At the SOGGA level, the point defect Se_S (next to 1 Ag and 3 Ni) in Ni6AgS8 (R-3, #148) (1 in 16) (remark: doubtful: it includes the strain energy of another functional's geometry) shows a substitution energy of 0.31 eV.

According to DFT (PBEsol), the point defect Ca_La in LaRuCo2 (R3m, #160) (1 in 8) has a substitution energy of 0.79 eV.

According to r2SCAN meta-GGA, the point defect Sn_Co in Heusler FeCo2Ga (1 in 16) has a substitution energy of 2.45 eV.

According to rVV10, the point defect Ru_Se (site 2 of 2) in 3R-gallium(II) selenide (1 in 14) has a substitution energy of 3.96 eV.

According to DFT (PBEsol), the point defect Sn_In in PdZnIn4 (P4/mmm, #123) (1 in 16) has a substitution energy of -0.02 eV.

According to r2SCAN meta-GGA, the point defect Pd_Cu (next to 8 Au and 4 Zn) in Au4Cu3Zn (C2/m, #12) (1 in 12) has a substitution energy of -0.40 eV.

According to rVV10, W substituting for Sb in Sb2Se2Te (R-3m) (1 in 14) has a substitution energy of 1.53 eV.

According to BEEF-vdW, B-site Zn in AgBO2 (C2/m) (site fraction 1/8) has a substitution energy of 4.73 eV.